crystal & space group & system & functional & remark & result \\
\hline
kukharenkoite-(La) (Ba$_2$La(CO$_3$)$_3$F) & - & - & r2SCAN & - & vibrational frequency with the highest IR intensity 1424 cm-1; integrated molar absorption coefficient of the strongest IR band 3317 km/mol; ΣI_IR 11494 km/mol; highest polar LO phonon frequency 1552 cm-1 \\
MoP$_2$O$_8$ & P2$_1$2$_1$2 & positive charge carriers (holes) & r2SCAN + SOC & The holes are so heavy that they may hop rather than move in bands, which the calculation assumes & Seebeck coefficient at 600 K and a carrier concentration of 1e+18 cm⁻³ 815 μV K⁻¹; Seebeck coefficient at 600 K and a carrier concentration of 1e+19 cm⁻³ 617 μV K⁻¹; Seebeck coefficient at 600 K and a carrier concentration of 1e+20 cm⁻³ 418 μV K⁻¹; Seebeck coefficient at 600 K and a carrier concentration of 1e+21 cm⁻³ 215 μV K⁻¹ \\